With DD-PBE0 on HSE06 geometries, we obtain for Be on Si's site next to Ga on Si's site in 4H-SiC (space group P63mc) (4H polytype, charge 0, spin 1/2, on the hexagonal site of Si and the hexagonal site of Si, about C1 symmetry, nucleus: Be with 3 C at 1.78 to 1.89 Å, part of the defect, 1.89 Å from the atom with the most spin) (remark: not fully relaxed; probably depends on the cell's size) an isotropic hyperfine coupling constant for ⁹Be of 0.90 MHz, an axial component b of the beryllium-9 hyperfine tensor (A∥ = A_iso + 2b) of -0.83 MHz, a beryllium-9 nuclear quadrupole coupling constant (NQCC) of 1.27 MHz and a spin density integrated over the atom's Voronoi cell of 0.027 electrons.
With r2SCAN on HSE06 geometries, we obtain for a nearest-neighbor Be_Ga–Si_Ga pair in beta-gallium oxide (charge +1, spin 1/2, on the Ga site with 4 O at a mean 1.84 Å and the Ga site with 4 O at a mean 1.84 Å, about Cs symmetry, nucleus: Be with 3 O at 1.60 to 1.64 Å, part of the defect, 2.04 Å from the atom with the most spin) an isotropic hyperfine coupling constant for ⁹Be of 2.12 MHz, an axial component b of the beryllium-9 hyperfine tensor (A∥ = A_iso + 2b) of -0.80 MHz, a beryllium-9 nuclear quadrupole coupling constant (NQCC) of 1.38 MHz and a spin density integrated over the atom's Voronoi cell of -0.008 electrons.